Computed values

r2SCAN meta-GGA gives Zr$_{3}$Ti$_{3}$GaSb$_{2}$ (space group P-62m, No. 189) a bulk modulus B of 123 GPa.
r2SCAN meta-GGA gives VMnIr$_{6}$ (space group P-6m2, No. 187) a maximum local spin magnetic moment μ$_{spin}$ within a sphere of 3.33 μB.
r²SCAN shifted to the HSE06 gap predicts that CsCdPO$_{4}$ (cesium cadmium orthophosphate) (space group P2$_{1}$, No. 4) has a refractive index n for 589 nm light polarised at 41° to the c axis of 1.65, a refractive index for 589 nm light polarised parallel to the b-axis of 1.66 and a n (λ = 589 nm, E at 40° to a) of 1.66.
r2SCAN meta-GGA predicts that CaNbRu (space group P4/nmm, No. 129) has a reflectance at 450 nm of 40 %, a reflectance at 550 nm of 47 %, a reflectance at 633 nm of 49 % and a reflectance at 650 nm of 49 %.
r²SCAN+rVV10 shifted to the HSE06 gap predicts that InZrI$_{6}$ (space group C2, No. 5) has a zero-frequency electronic refractive index of 2.97, an ε$_{∞}$ of 8.83, a refractive index at 589 nm of 2.54, a birefringence in the long-wavelength limit of 0.563, a Δn(589 nm) of 0.194 and a direct absorption edge (α = 1 μm⁻¹) of 0.62 eV.
r2SCAN meta-GGA predicts that Pd$_{2}$Pt$_{6}$Al (space group P4$_{2}$/mnm, No. 136) has an absorptive part of the interband relative permittivity at 3 eV of 11 and an absorptive part of the interband relative permittivity at 5 eV of 5.4.
r2SCAN meta-GGA predicts that EuYCuSeS$_{2}$ (space group Cmcm, No. 63) has a m*$_{DOS}$ (electrons) of 0.93 m_0, an effective density of states in the conduction band at 300 K of 2.2e+19 cm^-3, a CB1–CB2 separation within the CBM spin channel of 0.28 eV, an absolute energy difference between the majority- and minority-spin conduction band edges of 0.05 eV, a density of states effective mass of holes of 23 m_0 and a N$_{V}$ (300 K) of 2.8e+21 cm^-3.
r2SCAN meta-GGA predicts that K3VO3S (space group P21/m) has a hole effective mass along the b axis of 6.3 m_0 and a valence-band hole effective mass at an angle of 13° to a of 23 m_0.
r2SCAN meta-GGA predicts that Tm3Ru2Ge3 (space group Cmcm) (remark: metallic, and in good metals electrons carry most of the heat) has a B/G of 1.81, a longitudinal speed of sound of 4.52 km/s, a transverse sound velocity of 2.55 km/s, a Debye sound velocity v$_{D}$ of 2.84 km/s, a Debye temperature of 315 K and a κ$_{ph}$,min of 0.74 W/(m K).
r2SCAN meta-GGA gives Mn$_{2}$Rh$_{3}$Ga (space group Cmmm, No. 65) a DOS(E$_{F}$) of 0.37 per eV per atom.
r2SCAN meta-GGA gives V$_{4}$Sn$_{2}$CN (space group P-3m1, No. 164) an absorptive part of the interband relative permittivity at 0.5 eV of 83, an absorptive part of the interband relative permittivity at 0.75 eV of 41, an absorptive part of the interband relative permittivity at 1 eV of 34, an absorptive part of the interband relative permittivity at 1.25 eV of 31, an absorptive part of the interband relative permittivity at 1.5 eV of 25 and an absorptive part of the interband relative permittivity at 2 eV of 18.
r²SCAN+rVV10 predicts that C$_{6}$H$_{12}$O$_{2}$N$_{2}$ (space group P-1, No. 2) has a ⟨V$_{Bader}$⟩(C) of 7.0 Å^3, a ⟨V$_{Bader}$⟩(H) of 5.0 Å^3, a ⟨V$_{Bader}$⟩(O) of 15.9 Å^3 and a ⟨V$_{Bader}$⟩(N) of 15.6 Å^3.
r2SCAN meta-GGA gives ScMg$_{4}$Pd$_{15}$ (space group P4/mmm, No. 123) an absorptive part of the interband relative permittivity at 3 eV of 10 and an absorptive part of the interband relative permittivity at 5 eV of 5.3.
r2SCAN meta-GGA gives YCrS3 (space group Pnma) a hole effective mass along the b axis of 0.34 m_0, a hole eff. mass (a direction) of 0.51 m_0 and a c-axis hole mass m$_{h}$,c of 2.3 m_0.
r2SCAN meta-GGA gives TaNb$_{12}$Au$_{3}$ (space group Pmmm, No. 47) a DOS at the Fermi level (SOC included) of 1.06 per eV per atom.
r2SCAN meta-GGA predicts that Pd$_{5}$AuAl (space group P4/mmm, No. 123) has an electric field gradient (EFG) V$_{zz}$ at aluminum nuclei of -0.03 ×10²¹ V/m².